{"formula": "Hg2GaAlCl4", "sg": "Cm, #8", "xc": "PET-OMat-S (machine-learned potential)", "remark": "without LO-TO splitting", "maximum zone-center phonon frequency (no LO-TO splitting) [cm⁻¹]": 471}
{"formula": "K2LiMnH6", "sg": "P-3m1, #164", "xc": "PET-OMat-S (machine-learned potential)", "remark": "without LO-TO splitting", "maximum zone-center phonon frequency (no LO-TO splitting) [cm⁻¹]": 1587}
{"formula": "Rb2PbBr4", "sg": "C2/m", "xc": "HSE06", "remark": "doubtful: it relaxed to a cell whose proportions differ from the given one's by over 8%", "mean atomic volume [Å³/atom]": 39.4}
{"formula": "Sr3Ta2HfO9", "sg": "P-3m1", "xc": "HSE06", "elastic stiffness coefficient c33 [GPa]": 269.4, "elastic stiffness coefficient c44 [GPa]": 118.0, "ν (Hill average)": 0.312, "speed of sound (longitudinal, polycrystalline) [km/s]": 6.197, "speed of sound (shear waves, polycrystal) [km/s]": 3.241, "θD^el [K]": 455.2}
{"formula": "Li2MnGeSe4", "sg": "I-42m, #121", "xc": "PET-OMat-S (machine-learned potential)", "remark": "without LO-TO splitting", "maximum zone-center phonon frequency (no LO-TO splitting) [cm⁻¹]": 339}
{"formula": "C5H10N10O2", "sg": "P-1, #2", "xc": "r²SCAN+D3(BJ)", "remark": "without LO-TO splitting", "maximum zone-center phonon frequency (no LO-TO splitting) [cm⁻¹]": 3243}
{"formula": "V2Ir3Zn", "sg": "P4/mmm, #123", "xc": "WC", "density of states N(E) averaged over approximately EF ± 0.2 eV [states/eV per atom]": 0.886}
{"formula": "Ca3Au2AgTl3", "sg": "P-62m, #189", "case": "-1.5% biaxial strain parallel to (0001)", "xc": "r2SCAN", "relative change in the (0001) interplanar spacing [%]": 1.760}
{"formula": "AuLi2", "sg": "Immm", "xc": "MS-PBEl", "mean atomic volume [Å³/atom]": 15.1}
{"formula": "VGe2", "sg": "I4/mmm, #139", "xc": "PBEsol", "heat of formation [eV/atom]": -0.24}
{"formula": "C12H12S4", "sg": "P21/c", "case": "at 0.5 GPa", "xc": "r²SCANh", "calculated minimum direct band gap [eV]": 2.194}
{"formula": "NiAu4", "sg": "I4/mmm, #139", "xc": "PBEsol", "density of states N(E) averaged over approximately EF ± 0.2 eV [states/eV per atom]": 0.497, "VRH shear modulus G [GPa]": 32.93, "modulus of elasticity (Hill average) [GPa]": 93.16, "ν (Hill average)": 0.415, "speed of sound (longitudinal, polycrystalline) [km/s]": 3.546, "speed of sound (shear waves, polycrystal) [km/s]": 1.354}
{"formula": "WMo2Se4Te2", "sg": "P3m1, #156", "xc": "HSEsol", "calculated energy band gap [eV]": 0.93}
{"formula": "Ni6ZnGe", "sg": "P-6m2, #187", "case": "using the Ni6ZnSn cell parameters", "xc": "v2-sregTM", "magnetization M [μB per atom]": 0.21}
{"formula": "FeNi4In5", "sg": "P4/mmm", "xc": "r2SCAN", "mean atomic volume [Å³/atom]": 15.4}
{"formula": "Sc2InGa2N5", "sg": "R3m, #160", "xc": "PBEsol", "mean atomic volume [Å³/atom]": 10.8}